First-principles data

r2SCAN+rVV10 gives a HfIr₃ (100)/Y₂S₃ (101̄) stack a shortest film–substrate distance of 2.32 Å and an interface dipole potential of 1.68 eV. r2SCAN+rVV10 gives an Ir (100)/FeGa₃ (001) stack a shortest film–substrate distance of 2.46 Å and an interface dipole potential of 1.37 eV. r2SCAN+rVV10 predicts that Fm-3m TiN(100) on Fm-3m NaH(100) has a shortest film–substrate distance of 2.14 Å and an interface dipole potential of 1.48 eV. r2SCAN+rVV10 predicts that C2/m TaSb2(001) on R-3m RbErO2(10-14) has a shortest film–substrate distance of 1.95 Å and an interface dipole potential of 3.69 eV. r2SCAN+rVV10 predicts that an IrO₂ (100)/BiFeO₃ (112̄0) stack has a shortest film–substrate distance of 1.93 Å. r2SCAN+rVV10 gives a TmAu (110)/SnO (001) stack a shortest film–substrate distance of 2.90 Å and an interface dipole potential of -0.26 eV. r2SCAN+rVV10 predicts that a MoSi₂ (001)/MgPdF₆ (011̄2) stack has a shortest film–substrate distance of 1.61 Å and an interface dipole potential of -2.75 eV. r2SCAN+rVV10 gives I4/mcm Mo2B(101) on R3m MoS2(0001) a shortest film–substrate distance of 2.36 Å and an interface dipole potential of -0.74 eV. r2SCAN+rVV10 gives a cubic NbN (100)/BiF₃ (010) stack a shortest film–substrate distance of 2.11 Å and an interface dipole potential of -1.15 eV. r2SCAN+rVV10 predicts that a FeNi₃ (111)/B (101̄1) stack has a shortest film–substrate distance of 2.04 Å and an interface dipole potential of 0.28 eV. r2SCAN+rVV10 predicts that P-6m2 WC(10-10) on C2/c LiTa3O8(110) has a shortest film–substrate distance of 1.39 Å and an interface dipole potential of 0.20 eV. r2SCAN+rVV10 predicts that R-3m PdCoO2(0001) on P-3m1 Ge2Sb2Te5(0001) has a shortest film–substrate distance of 2.48 Å and an interface dipole potential of 0.11 eV. r2SCAN+rVV10 gives a CoSi₂ (111)/Gd₃BiO₃ (001) stack a shortest film–substrate distance of 1.78 Å and an interface dipole potential of 2.65 eV. r2SCAN+rVV10 predicts that Pmmn Cu3Al(001) on R-3 ZnGeO3(0001) has a shortest film–substrate distance of 1.98 Å and an interface dipole potential of 0.86 eV. r2SCAN+rVV10 predicts that a CoPt (001)/Cu₂CdSnTe₄ (001) stack has a shortest film–substrate distance of 2.48 Å and an interface dipole potential of -0.27 eV. r2SCAN+rVV10 gives a ScPd₃ (110)/CaTa₄O₁₁ (112̄0) stack a shortest film–substrate distance of 2.01 Å and an interface dipole potential of -1.60 eV. r2SCAN+rVV10 gives a TaMoN (001)/CuInTe₂ (001) stack a shortest film–substrate distance of 2.80 Å and an interface dipole potential of -2.83 eV. r2SCAN+rVV10 predicts that Fm-3m NbN(100) on F-43m AlSb(100) has a shortest film–substrate distance of 1.91 Å and an interface dipole potential of -1.57 eV. r2SCAN+rVV10 predicts that I4/mmm In(101) on Pnma LaInO3(110) has a shortest film–substrate distance of 2.18 Å and an interface dipole potential of 1.03 eV. r2SCAN+rVV10 gives a Co₂MnSi (110)/SiGe (110) stack a shortest film–substrate distance of 2.22 Å and an interface dipole potential of -0.01 eV. r2SCAN+rVV10 predicts that P-3m1 Ni2In3(10-10) on F-43m AlAs(110) has a shortest film–substrate distance of 2.34 Å and an interface dipole potential of -0.33 eV. r2SCAN+rVV10 predicts that a TiH₂ (112)/LiTaO₃ (112̄0) stack has a shortest film–substrate distance of 1.88 Å and an interface dipole potential of -0.29 eV. r2SCAN+rVV10 gives a PdSi (011)/cubic CdS (110) stack a shortest film–substrate distance of 2.14 Å and an interface dipole potential of 0.06 eV. r2SCAN+rVV10 predicts that a TaB (010)/cubic CdS (110) stack has a shortest film–substrate distance of 2.34 Å and an interface dipole potential of -0.47 eV.